First-principles data

With Boltzmann equation in PET-MAD, on a structure that the potential relaxed and DFT didn't, we obtain for AuScO2 [#166] (temperature: 300) a relative coherence contribution to the lattice thermal conductivity at 300 K (BTE, machine-learned potential) of 1 %, a proportion of heat-carrying phonon scattering due to 4-phonon interactions at 300 K (Peierls-Boltzmann equation, machine-learning force field) of 13 % and a phonon mean-free-path at a normalised accumulated thermal conductivity of 0.5 at 300 K (Peierls–Boltzmann equation, ML interatomic potential) of 46.1 nm.
Calculations on GaSbO3 [#62] (temperature: 300) with Boltzmann equation in PET-MAD, on a structure that the potential relaxed and DFT didn't yield a relative coherence contribution to the lattice thermal conductivity at 300 K (BTE, machine-learned potential) of 21 %, a proportion of heat-carrying phonon scattering due to 4-phonon interactions at 300 K (Peierls-Boltzmann equation, machine-learning force field) of 5 % and a phonon mean-free-path at a normalised accumulated thermal conductivity of 0.5 at 300 K (Peierls–Boltzmann equation, ML interatomic potential) of 6.1 nm.
With Boltzmann equation in PET-MAD, on a structure that the potential relaxed and DFT didn't, we obtain for YCuO2 [#194] (temperature: 300) a relative coherence contribution to the lattice thermal conductivity at 300 K (BTE, machine-learned potential) of 0.0 %, a proportion of heat-carrying phonon scattering due to 4-phonon interactions at 300 K (Peierls-Boltzmann equation, machine-learning force field) of 9 % and a phonon mean-free-path at a normalised accumulated thermal conductivity of 0.5 at 300 K (Peierls–Boltzmann equation, ML interatomic potential) of 183.8 nm.
With Boltzmann equation in PET-MAD, on a structure that the potential relaxed and DFT didn't, we obtain for CdPdF4 [#140] (temperature: 300) a relative coherence contribution to the lattice thermal conductivity at 300 K (BTE, machine-learned potential) of 10 %, a proportion of heat-carrying phonon scattering due to 4-phonon interactions at 300 K (Peierls-Boltzmann equation, machine-learning force field) of 8 % and a phonon mean-free-path at a normalised accumulated thermal conductivity of 0.5 at 300 K (Peierls–Boltzmann equation, ML interatomic potential) of 16.8 nm.
With Boltzmann equation in PET-MAD, on a structure that the potential relaxed and DFT didn't, we obtain for MgCdC2O6 [P-1] (temperature: 300) a relative coherence contribution to the lattice thermal conductivity at 300 K (BTE, machine-learned potential) of 17 %, a proportion of heat-carrying phonon scattering due to 4-phonon interactions at 300 K (Peierls-Boltzmann equation, machine-learning force field) of 9 % and a phonon mean-free-path at a normalised accumulated thermal conductivity of 0.5 at 300 K (Peierls–Boltzmann equation, ML interatomic potential) of 14.9 nm.
Calculations on RbGaBr2F2 [P4/mmm] (temperature: 300) with Boltzmann equation in PET-MAD, on a structure that the potential relaxed and DFT didn't yield a relative coherence contribution to the lattice thermal conductivity at 300 K (BTE, machine-learned potential) of 6 %, a proportion of heat-carrying phonon scattering due to 4-phonon interactions at 300 K (Peierls-Boltzmann equation, machine-learning force field) of 14 % and a phonon mean-free-path at a normalised accumulated thermal conductivity of 0.5 at 300 K (Peierls–Boltzmann equation, ML interatomic potential) of 6.5 nm.